compound  space group  system  method  remark  isotropic hyperfine constant a(²⁹Si) [MHz]  ²⁹Si anisotropic hyperfine parameter b (with A∥ = a + 2b) [MHz]
4H-SiC  P63mc  F on C's site next to vanadium (V, which isn't a vacancy) on Si's site, 4H polytype, charge +3, spin 1/2, on the quasi-cubic site of C and the quasi-cubic site of Si, about C1 symmetry, nucleus: Si with 4 C at 1.85 to 1.94 Å and 1 V at 2.62 Å, 2.62 Å from the atom with the most spin  r²SCAN on HSE06 geometries  the isotropic part lacks core polarization  -31.2  -1.32